formula  space group  case  method  remark  result
4H-SiC(0001), with one OH on each top Si atom  -  ordered monolayer of the aminosilane C22H49NSi (O-H* + R-SiMe2(NMe2) → O-SiMe2R* + HNMe2, R = octadecyl)  optB88-vdW on rev-vdW-DF2 geometries  not checked against measurements; on the hexagonally stacked one of this polytype's two terraces; a small difference, which magnifies errors  ΔE_rxn per additional molecule for a coverage change from 2.04 to 2.44 nm⁻² (exothermic if negative) -1.5 eV; ΔE_rxn per additional molecule for a coverage change from 2.44 to 3.05 nm⁻² (exothermic if negative) -1.9 eV
pristine Ru(0001)  -  reaction [C4H9S]* + MoO2Cl2 → Cl* + [C4H9S]MoO2Cl* at a full inhibitor layer of butanethiol (bound by BuSH → C4H9S* + ½ H2; 5.7 per nm²), less one molecule per cell,, 1.57 nm² slab cell, gas phase at 10 Pa  transition-state theory on rev-vdW-DF2//r2SCAN+rVV10  not checked against measurements; from a constrained structure, not a true saddle; the adsorbed precursor is ionized, so this holds only at about one per cell; the separated products may be too high; the top may be a constrained point on the way into the layer; with estimated vibrations  log10(r_net / s⁻¹) per site at 250 °C, competing reactions neglected -3.9; log10(r_net / s⁻¹) per site at 400 °C, competing reactions neglected -3.2; log10(r_net / s⁻¹) per site at 550 °C, competing reactions neglected -2.6
hexagonal zinc oxide  P6₃mc, #186  (0001) I3 (T2) stacking fault, image separation of 52 Å  HSE06 on r2SCAN geometries  may be wrong, to judge by measurements  calculated band gap reduction 0.061 eV; valence band maximum relative to that of the perfect crystal 0.035 eV; conduction band offset relative to the perfect crystal (positive upward) -0.026 eV
(NH₂ + H)/AlN(101̄0) (one Al-NH₂ bond per top Al, one N-H bond per top N)  -  Al atom (in AlBr2; bonded to 2 Br, and to 3 N of the surface) of the adsorbed product of the step N-H* + AlBr3 → N-AlBr2* + HBr, adsorbed at an areal density of 1.08/nm²  HSE06 ΔSCF on r2SCAN+rVV10 geometries  not checked against measurements; the product may have lower forms  EB(Al 2p3/2) − EB(Al 2p3/2 of Al bonded to 3 Br in gas-phase AlBr₃) -3.67 eV
the reaction ScI3* → ScI2* + I* on Sc/Si-terminated ScSi(010) (axes c < a < b)  -  -  harmonic transition-state theory on r2SCAN+rVV10//rev-vdW-DF2  the same calculation in rev-vdW-DF2 missed its lab check on barriers; the program warned about an electronic state  common logarithm of the rate constant of the back reaction in s⁻¹ per site, at 300 °C and unit coverages 9.0
beta-Ga2O3  C2/m  vacancy on O's site, threefold (two octahedral Ga neighbors) O site, charge +2, no free-carrier scattering, 1e20 defects/cm³, 300 K, relaxation-time approximation  r2SCAN + T-matrix and Boltzmann transport  this method missed its lab check on dopants that give free carriers; the defect's scattering is probably a little low; a lower structure may have been missed; this charge state may not be the stable one  vibrational frequency below which modes carry 50% of the phonon heat flux 2.0 THz; MFP below which phonons contribute 50% of the lattice thermal conductivity 61 nm
a free-standing (101) film of 8 cation layers cut from polar orthorhombic (Pca21) ZrO2  -  polar axis c, with 4 H2O taken up on each face per 37 Å² cell  r2SCAN+rVV10  not checked against measurements; it may have no barrier to the lower form; only metastable  mean cation Bader charge QB in cation layer 7 from the positively polarised surface 2.69 e; mean cation Bader charge QB in cation layer 8 from the positively polarised surface 2.71 e
pristine Mo(110)  -  tetrakis(dimethylamido)hafnium adsorbed on a full inhibitor layer of ethanol (bound by EtOH → C2H5O* + ½ H2; 5.9 per nm²), less one molecule per cell,, 1.54 nm² of surface per supercell  r2SCAN+rVV10  the reference layer relaxed to a lower form  nearest-neighbour distance from the molecule's Hf to inhibitor H 3.21 Å; elevation of the precursor's Hf above the highest non-hydrogen atom of the undisturbed layer 3.3 Å; Bader net charge of the adsorbate 0.02 e
ceria (CeO2)  Fm-3m  interstitial Cl  G0W0 from r2SCAN + r2SCAN relaxation energies  a lower state may be missing; r2SCAN misplaces the host's 4f levels; the host's gap may be too narrow; not converged with the cell's size; not checked against measurements  (+1/-1) charge transition level above the VBM 1.49 eV
CH3NCCH2 adsorbed on Al/Ni-terminated NiAl(110)  -  -  rev-vdW-DF2  -  change in zero-point vibrational energy (ZPVE) upon adsorption 0.06 eV; Bader charge on the adsorbate (net) -1.31 e; ΔΦ upon adsorption (1 adsorbate per 0.94 nm²) -0.60 eV; harmonic ν_max of the adsorbate 3098 cm-1
sinoite (disilicon dinitride oxide)  -  defect pair of an interstitial hydrogen atom and nitrogen on the oxygen site, charge 0, Cs symmetry, local vibrational mode: the highest of 2, mainly a stretch of N-H  r2SCAN  -  H→D isotope shift of the defect's harmonic vibrational frequency -946.7 cm-1; ν(H)/ν(D) (harmonic, H → D at the defect) 1.369; ν_harm(¹⁵N) − ν_harm(¹⁴N) for isotopic substitution of the defect N -7.6 cm-1
amorphous InGaZnO₄ surface bearing 6.9 OH groups per nm²  -  reaction Ru(tmm)(CO)3 → Ru(tmm)(CO)2* + CO (Ru(tmm)(CO)3 = tricarbonyl(trimethylenemethane)ruthenium) at a full inhibitor layer of butanethiol (bound by BuSH + OH* → C4H9S* + H2O; 5.2 per nm²), 1.16 nm² slab cell, gas phase at 10 Pa  transition-state theory on rev-vdW-DF2//r2SCAN+rVV10  not checked against measurements; from a constrained structure, not a true saddle; one patch of a glass that a learned potential made; the slab has a lower form; with estimated vibrations  lg(k/s⁻¹) for the reaction starting from the adsorbed state, 250 °C -45.7